DFT results

At the r2SCAN level, an O atom (bonded to 1 In and 2 Ga at 1.87 to 2.15 Å) in amorphous In-Ga oxide (In:Ga = 1:2) (defect-free, quenched sample 5) (remark: such values missed their lab check; a learned potential made the glass) shows a ¹⁷O quadrupole coupling constant (C_Q) of 5.52 MHz and an asymmetry η<sub>Q</sub> of the quadrupole coupling tensor of 0.44. At the LAK on r²SCAN geometries level, an O atom (bonded to 2 Ga and 1 Zn; 2.72 Å from the defect) at an O vacancy holding two H (charge +2; as one H on metal and a hydroxyl; the missing O was bonded to 2 Ga and 2 Zn; nearest metals Ga at 1.7 Å, Ga at 2.3 Å, Zn at 2.4 Å, Zn at 2.5 Å and Ga at 3.5 Å) in amorphous gallium zinc oxide with an atomic Ga:Zn ratio of 2:1 (remark: such values missed their lab check; a learned potential made the glass) shows a ¹⁷O quadrupole coupling constant (C_Q) of 4.50 MHz. According to HSE06 on r²SCAN geometries, an O atom (bonded to 2 In and 2 Zn at 2.01 to 2.42 Å) in amorphous In-Zn oxide (In:Zn = 2:1) (defect-free, quenched sample 7) (remark: such values missed their lab check; a learned potential made the glass) has a ¹⁷O quadrupole coupling constant (C_Q) of -4.70 MHz. According to r2SCAN, an O atom (bonded to 4 In; 2.88 Å from the defect) at an O vacancy holding one H (charge +1; as H on metal; the missing O was bonded to 4 In; nearest metals In at 2.2 Å, In at 2.3 Å, In at 2.3 Å, In at 2.4 Å and In at 3.6 Å) in amorphous indium gallium oxide with an atomic In:Ga ratio of 3:1 (remark: such values missed their lab check; a learned potential made the glass) has a ¹⁷O quadrupole coupling constant (C_Q) of 1.90 MHz and an asymmetry η<sub>Q</sub> of the quadrupole coupling tensor of 0.41. According to r2SCAN, an O atom (bonded to 1 Ga and 3 Zn; 3.00 Å from the defect) at an O vacancy holding one H (charge -1; as H on metal; the missing O was bonded to 2 Ga and 2 Zn; nearest metals Zn at 1.3 Å, Ga at 1.9 Å, Ga at 2.4 Å, Zn at 2.5 Å and Zn at 2.9 Å) in amorphous In-Ga-Zn oxide (In:Ga:Zn = 1:1:4) (remark: such values missed their lab check; a learned potential made the glass; metals trap two of the electrons, and in HSE06 such forms are almost never as stable as charge +1) has a ¹⁷O quadrupole coupling constant (C_Q) of -3.14 MHz and an asymmetry η<sub>Q</sub> of the quadrupole coupling tensor of 0.47. According to LAK on r²SCAN geometries, an O atom (bonded to 3 In; 3.62 Å from the defect) at an O vacancy with one H 3.8 Å away (charge -1; as H on metal; the missing O was bonded to 3 In; the metals nearest to the vacant site are In at 1.8 Å, In at 1.9 Å, In at 2.2 Å, In at 3.5 Å and In at 3.5 Å) in amorphous In2O3 (remark: such values missed their lab check; a learned potential made the glass; it may ionize in a larger cell; metals trap two of the electrons, and in HSE06 such forms are almost never as stable as charge +1; the sign means little, as η is near 1) has a ¹⁷O quadrupole coupling constant (C_Q) of 3.82 MHz. At the r2SCAN level, an O atom (bonded to 1 In, 1 Ga and 1 Zn; 3.14 Å from the defect) at an O vacancy holding two H (charge +2; as one H on metal and a hydroxyl; the missing O was bonded to 2 In and 1 Ga; nearest metals Ga at 1.8 Å, In at 2.3 Å, In at 2.4 Å, Zn at 3.4 Å and Zn at 3.7 Å) in amorphous 5:1:6 indium-gallium-zinc oxide (remark: such values missed their lab check; a learned potential made the glass) shows a ¹⁷O quadrupole coupling constant (C_Q) of 4.27 MHz and an asymmetry η<sub>Q</sub> of the quadrupole coupling tensor of 0.79. According to HSE06 on r²SCAN geometries, an O atom (bonded to 1 In and 2 Ga; 2.75 Å from the defect) at an O vacancy holding one H (charge -1; as H on metal; the missing O was bonded to 2 In, 1 Ga and 1 Zn; nearest metals In at 1.7 Å, Zn at 2.2 Å, Ga at 2.3 Å, In at 3.1 Å and Ga at 3.4 Å) in amorphous 2:3:1 indium-gallium-zinc oxide (remark: such values missed their lab check; a learned potential made the glass; it may ionize in a larger cell; metals trap two of the electrons, and in HSE06 such forms are almost never as stable as charge +1) has a ¹⁷O quadrupole coupling constant (C_Q) of 5.37 MHz. According to r2SCAN, an O atom (bonded to 1 In and 2 Ga at 1.83 to 2.17 Å) in amorphous 3:2:1 indium-gallium-zinc oxide (defect-free, melt-quenched sample 7) (remark: such values missed their lab check; a learned potential made the glass) has a ¹⁷O quadrupole coupling constant (C_Q) of 4.51 MHz and an asymmetry η<sub>Q</sub> of the quadrupole coupling tensor of 0.55. At the HSE06 on r²SCAN geometries level, an O atom (bonded to 2 In and 1 Zn; 3.93 Å from the defect) at interstitial H (charge +1; as a hydroxyl; nearest metals Zn at 2.3 Å, Zn at 2.6 Å, In at 2.7 Å, Ga at 2.7 Å and Zn at 2.7 Å) in a-InGaZnO<sub>4</sub> model prepared by cooling at 270 K/ps (remark: such values missed their lab check; a learned potential made the glass) shows a ¹⁷O quadrupole coupling constant (C_Q) of 2.66 MHz. At the r2SCAN level, an O atom (bonded to 2 In and 2 Zn; 2.90 Å from the defect) at an O vacancy holding one H (charge -1; as H on metal; the missing O was bonded to 4 Zn; nearest metals Zn at 1.6 Å, Zn at 1.6 Å, Zn at 1.8 Å, Zn at 2.1 Å and Zn at 3.3 Å) in amorphous indium zinc oxide with an atomic In:Zn ratio of 1:2 (remark: such values missed their lab check; a learned potential made the glass; it may ionize in a larger cell; metals trap two of the electrons, and in HSE06 such forms are almost never as stable as charge +1) shows a ¹⁷O quadrupole coupling constant (C_Q) of -1.66 MHz and an asymmetry η<sub>Q</sub> of the quadrupole coupling tensor of 0.72. At the HSE06 on r²SCAN geometries level, an O atom (bonded to 3 Ga at 1.86 to 1.98 Å) in glassy Ga<sub>2</sub>O<sub>3</sub> (defect-free, melt-quenched sample 6) (remark: such values missed their lab check; a learned potential made the glass) shows a ¹⁷O quadrupole coupling constant (C_Q) of 6.03 MHz. At the HSE06 on r²SCAN geometries level, an O atom (bonded to 2 Ga and 1 Zn; 2.41 Å from the defect) at an O vacancy holding two H (charge +2; as one H on metal and a hydroxyl; the missing O was bonded to 3 Ga; nearest metals Ga at 1.9 Å, Ga at 2.0 Å, Ga at 2.1 Å, Zn at 3.0 Å and Ga at 3.1 Å) in amorphous gallium zinc oxide with an atomic Ga:Zn ratio of 5:1 (remark: such values missed their lab check; a learned potential made the glass) shows a ¹⁷O quadrupole coupling constant (C_Q) of 5.51 MHz. At the HSE06 on r²SCAN geometries level, an O atom (bonded to 2 In and 1 Zn; 3.51 Å from the defect) at an O vacancy (charge 0; the missing O was bonded to 3 In; nearest metals In at 1.9 Å, In at 2.0 Å, In at 2.6 Å, Ga at 2.7 Å and Ga at 3.2 Å) in amorphous In-Ga-Zn oxide (In:Ga:Zn = 2:1:3) (remark: such values missed their lab check; a learned potential made the glass) shows a ¹⁷O quadrupole coupling constant (C_Q) of 5.48 MHz. According to HSE06 on r²SCAN geometries, an O atom (bonded to 3 In; to 4 In without the defect; 3.73 Å from the defect) at interstitial H (charge -1; as a hydroxyl; nearest metals In at 2.7 Å, In at 2.7 Å, In at 2.9 Å, In at 3.3 Å and In at 3.3 Å) in amorphous In-Zn oxide (In:Zn = 5:1) (remark: such values missed their lab check; a learned potential made the glass; metals trap two of the electrons, and in HSE06 such forms are almost never as stable as charge +1; includes a lasting rearrangement of the glass) has a ¹⁷O quadrupole coupling constant (C_Q) of 4.89 MHz. According to HSE06 on r²SCAN geometries, an O atom (bonded to 1 Ga and 2 Zn; 3.93 Å from the defect) at interstitial H (charge -1; as H on metal; nearest metals Ga at 1.5 Å, Ga at 2.6 Å, Zn at 2.9 Å, Zn at 3.0 Å and Ga at 3.1 Å) in amorphous gallium zinc oxide with an atomic Ga:Zn ratio of 1:2 (remark: such values missed their lab check; a learned potential made the glass; usually not the lowest form at this charge; includes a lasting rearrangement of the glass) has a ¹⁷O quadrupole coupling constant (C_Q) of 5.39 MHz. According to HSE06 on r²SCAN geometries, an O atom (bonded to 1 In and 2 Ga at 1.85 to 2.23 Å) in amorphous In-Ga oxide (In:Ga = 1:5) (defect-free, quenched sample 5) (remark: such values missed their lab check; a learned potential made the glass) has a ¹⁷O quadrupole coupling constant (C_Q) of 4.66 MHz. At the HSE06 on r²SCAN geometries level, an O atom (bonded to 1 In and 2 Ga at 1.85 to 2.13 Å) in amorphous In-Ga-Zn oxide (In:Ga:Zn = 1:4:1) (defect-free, quenched sample 4) (remark: such values missed their lab check; a learned potential made the glass) shows a ¹⁷O quadrupole coupling constant (C_Q) of 5.73 MHz. According to HSE06 on r²SCAN geometries, an O atom (bonded to 4 Zn; 2.60 Å from the defect) at interstitial H (charge -1; as H on metal; nearest metals Zn at 1.7 Å, In at 1.9 Å, Zn at 2.7 Å, Zn at 2.8 Å and Zn at 3.0 Å) in amorphous In-Zn oxide (In:Zn = 1:5) (remark: such values missed their lab check; a learned potential made the glass; usually not the lowest form at this charge; includes a lasting rearrangement of the glass) has a ¹⁷O quadrupole coupling constant (C_Q) of -2.78 MHz. According to r2SCAN, an O atom (bonded to 3 In; to 3 In and 1 Zn without the defect; 2.98 Å from the defect) at an O vacancy with one H 2.2 Å away (charge -1; as H on metal; the missing O was bonded to 2 In and 1 Zn; the metals nearest to the vacant site are In at 1.6 Å, In at 1.8 Å, Zn at 2.3 Å, In at 3.2 Å and In at 3.3 Å) in amorphous indium zinc oxide with an atomic In:Zn ratio of 1:1 (remark: such values missed their lab check; a learned potential made the glass; the structure isn't a minimum in HSE06; it may ionize in a larger cell; metals trap two of the electrons, and in HSE06 such forms are almost never as stable as charge +1) has a ¹⁷O quadrupole coupling constant (C_Q) of 4.65 MHz and an asymmetry η<sub>Q</sub> of the quadrupole coupling tensor of 0.43. At the HSE06 on r²SCAN geometries level, an O atom (neighbours Ga at 1.85 Å (which has 4 O), Zn at 1.93 Å (4 O), Zn at 1.96 Å (4 O); 3.1 Å from the defect) at an O vacancy (charge 0; the missing O was bonded to 4 Zn; nearest metals Zn at 1.6 Å, Zn at 1.7 Å, Zn at 1.9 Å, Zn at 2.4 Å and Zn at 3.1 Å) in amorphous gallium zinc oxide with an atomic Ga:Zn ratio of 1:5 (remark: such values missed their lab check; a learned potential made the glass) shows a ¹⁷O quadrupole coupling constant (C_Q) of 5.26 MHz and an asymmetry η<sub>Q</sub> of the quadrupole coupling tensor of 0.10. At the HSE06 on r²SCAN geometries level, an O atom (bonded to 1 In and 2 Ga at 1.85 to 2.08 Å) in amorphous indium gallium oxide with an atomic In:Ga ratio of 2:1 (defect-free, melt-quenched sample 5) (remark: such values missed their lab check; a learned potential made the glass) shows a ¹⁷O quadrupole coupling constant (C_Q) of 4.54 MHz. At the HSE06 on r²SCAN geometries level, an O atom (bonded to 2 Ga and 2 Zn; 3.06 Å from the defect) at an O vacancy holding two H (charge 0; as two H on metals; the missing O was bonded to 2 Ga and 1 Zn; nearest metals Ga at 1.8 Å, Zn at 2.0 Å, Zn at 3.0 Å, Zn at 3.1 Å and Ga at 3.2 Å) in amorphous gallium zinc oxide with an atomic Ga:Zn ratio of 1:1 (remark: such values missed their lab check; a learned potential made the glass; includes a lasting rearrangement of the glass) shows a ¹⁷O quadrupole coupling constant (C_Q) of 2.73 MHz. According to r2SCAN, an O atom (bonded to 4 Zn; to 1 Ga and 3 Zn without the defect; 2.18 Å from the defect) at an O vacancy holding two H (charge +2; as one H on metal and a hydroxyl; the missing O was bonded to 2 Ga and 2 Zn; nearest metals Zn at 1.5 Å, Ga at 1.9 Å, Zn at 2.2 Å, Ga at 2.3 Å and Ga at 3.3 Å) in amorphous In-Ga-Zn oxide (In:Ga:Zn = 1:3:2) (remark: such values missed their lab check; a learned potential made the glass; the sign means little, as η is near 1) has a ¹⁷O quadrupole coupling constant (C_Q) of -3.89 MHz and an asymmetry η<sub>Q</sub> of the quadrupole coupling tensor of 0.90.